When the reaction Al(C2H5)* + 2 F* → AlF2(C2H5)(g) at the added Al atom (originally bonded to 5 F) on α-AlF3(01-12) plus one AlF3 unit (1.92 nm² surface cell) is calculated with rev-vdW-DF2//r2SCAN+rVV10 (remark: not checked against measurements), the desorption energy of the etch product is 2.80 eV. When the reaction Al(C2H5)3* → Al vacancy + Al(C2H5)3(g) at a top Al atom (originally bonded to 3 F and 3 O) on fluorinated alpha-Al2O3(0001), 10.2 F/nm² (restructured surface, 1.37 nm² supercell) is calculated with ωB97M-V//r2SCAN+rVV10 (remark: not checked against measurements; a state may be metastable; the starting site has a lower form; the surface has many rebuilt forms, and lower ones may exist), the desorption energy of the etch product is 3.47 eV. We ran rev-vdW-DF2//r2SCAN+rVV10 on the reaction Hf(NMe2)* + 3 Cl* → Hf vacancy + HfCl3(NMe2)(g) at a top Hf atom (originally bonded to 4 O and 3 Cl) on chlorinated m-HfO2(-111) with 9.2 Cl/nm² (1.31 nm² surface cell) (remark: not checked against measurements; includes the strain of a crowded layer; may include a rearrangement of the surface) and found that its desorption energy of the etch product is 1.35 eV.